| crystal | system | functional | remark | stable charge state at the VBM of amorphous In₃GaZn₂O₈ [e] | equilibrium defect charge in the n-type limit, E_F = E_C of amorphous In₃GaZn₂O₈ [e] |
|---|---|---|---|---|---|
| Al-decorated O vacancy (2 adjacent Hf replaced with 2 Al) in the vicinity of the a-HfO₂-on-a-In₃GaZn₂O₈ interface | z = 0.1 Å into amorphous HfO₂, with z = 0 at interface 1 | HISS | one site in one model; shallow levels aren't counted; a nearby site is lower; a lower state of another sort isn't counted; includes a wider rearrangement of the stack | 2 | 0.00 |